zinc-blende HgSe [F-43m], (110) surface, 15.5 Å film / PBE / surface formation energy 0.14 J m-2
monoclinic Hf4S5Se3 [Cm] / rev-vdW-DF2 / ΔEf -1.58 eV atom⁻¹
trigonal PbGe11 [P3m1] / PBEsol (remark: doubtful) / near-Fermi-level density of states (DOS, window half-width ≈ 0.4 eV) 0.123 states/eV per atom
beta-Ge3N4, (0001) slab, slab thickness = 7.7 Å / PBE+D3 / electron affinity χ 5.14 eV
InAl3 [Pmmm], (110) surface, 7.2 Å film / LDA (remark: doubtful) / near-Fermi-level density of states (DOS, window half-width ≈ 0.2 eV) 0.493 states/eV per atom
orthorhombic HfGeO4 [Cmmm] / MACE-MPA-0+D3(BJ) (machine-learned potential) / wavenumber of the lowest-lying optical phonon at the Brillouin zone centre (negative if imaginary) 121.3 cm⁻¹
trigonal NbMoCN [P3m1], substitutional Sb on the Mo site, with 25% antimony / LDA / near-Fermi-level density of states (DOS, window half-width ≈ 0.4 eV) 0.439 states/eV per atom
GeBiTe2 [R-3m], (11-20) surface, 6.2 Å film / PBEsol (remark: doubtful) / near-Fermi-level density of states (DOS, window half-width ≈ 0.2 eV) 0.541 states/eV per atom
trigonal ZnSiN2 [P3m1] / PBE (remark: doubtful: it includes the strain energy of another functional's geometry) / ΔEf -0.47 eV atom⁻¹
Sn5ZnO6 [Pmm2], sheet, 2 layers / PBE+D3(BJ) (remark: doubtful) / ionization energy 4.11 eV
tetragonal NbRh [P4/mmm], (110) slab, slab thickness = 4.0 Å / optB88-vdW / near-Fermi-level density of states (DOS, window half-width ≈ 0.2 eV) 1.203 states/eV per atom
trigonal GaAlBAs3 [P3m1], neutral Ga vacancy, cell size N_atoms = 24 / r2SCAN (remark: doubtful) / total magnetization of the cell 0.940 μB